Simulation summary

Crystal	Symmetry	System	Theory	Result
ThB2C	R-3m	-	DFT (r2SCAN)	atomic volume 12 Å3/atom
Ca2TiO4	Pbam	spin-unpolarized	DFT (r2SCAN)	formation energy per atom -3.3 eV per atom
Tm2AlGe3	Pnma	-	DFT (r2SCAN)	crystal density 7.98 g cm⁻³; energy relative to competing phases 11 meV per atom; density of states at the Fermi level 0.30 per eV per atom
SbBr2	I4/mcm	-	r2SCAN+rVV10	optical transmission window width above the lowest-energy plasmon 0.00 eV; width of the photon-energy range with indefinite permittivity 1.83 eV; chroma √(a*² + b*²) 9; CIELAB lightness 69; a* (CIE 1976 L*a*b*) 8; CIELAB yellow-blue coordinate b* 5
LaPt	Fm-3m	-	r2SCAN+rVV10	net spin moment 0.0 μB/atom
rhombohedral K2Sn2O3	-	-	DFT (r2SCAN)	theoretical E_g (direct) 1.36 eV
CaZnAsH	P3m1	-	DFT (r2SCAN)	ε_inf 9.25; lowest optical phonon frequency at Γ 141 cm-1; highest zone-centre vibrational frequency including the LO shift 1397 cm-1; mean polar phonon frequency 168 cm-1
CaLaTl2	Fm-3m	-	anisotropic Eliashberg theory in PBEsol	superconducting critical temperature T_c (anisotropic Migdal–Eliashberg) 2.0 K